Simulation summary

Calculations on ordered HfTe$_{0.5}$Se$_{1.5}$ (Cm) with RPA@r2SCAN yield an energy of mixing from HfSe2 and HfTe2 in the P-3m1 structure of 14.47 meV/atom.
With GGA-PBEsol, we obtain for HfTeSe (C2/m) (remark: doubtful: it includes the strain energy of another functional's geometry) an energy of mixing from HfSe2 and HfTe2 in the P-3m1 structure of 2.805 meV/atom.